Calculated properties

Within r²SCAN with HSE06 band edges, a Nb dopant on a Hf site (Nb_Hf) in Ba3Hf2O7 [I4/mmm] (growth conditions giving the lowest defect formation energy) (remark: further charges may be stable) is found to have an E_f(q = +1, E_F = E_VBM) of -3.73 eV, an E_f(q = 0, E_F = E_VBM) of 0.35 eV, an E_f(q = -1, E_F = E_VBM) of 5.00 eV and an E_f(q = -2, E_F = E_VBM) of 9.91 eV.
A Ga interstitial (Ga_i) in Ga2Si2O7 [P2_1/c] (growth conditions giving the lowest defect formation energy) was studied in r²SCAN with HSE06 band edges (remark: further charges may be stable), where its E_f(q = +1, E_F = E_VBM) equals 0.06 eV.